Simulation summary

We ran BLYP on a neutral vacant potassium site (next to 4 F and 2 H) in tetragonal FH2K3 (I4/mmm) (30-atom cell, from the pure elements) (remark: doubtful: it includes the strain energy of another functional's geometry) and found that its defect formation energy is 3.13 eV.
When a neutral vacant calcium site in tetragonal Ca2Ga3Pd4Sb (P-4m2) (30-atom cell, from the pure elements) is calculated with HSE06 hybrid DFT (remark: doubtful: it includes the strain energy of another functional's geometry), the defect formation energy is 3.18 eV.
When a neutral S vacancy (next to 4 Zn) in Cd2Zn3S3Se2 (Cm) (30-atom cell, from the pure elements) is calculated with GGA-PBEsol, the defect formation energy is 3.67 eV.
We ran rMS-RPBEl on a neutral As-on-P antisite (site 2 of 2) in La6As2P3S (C2/m) (36-atom cell, from the pure elements) (remark: doubtful: it includes the strain energy of another functional's geometry) and found that its defect formation energy is 0.07 eV.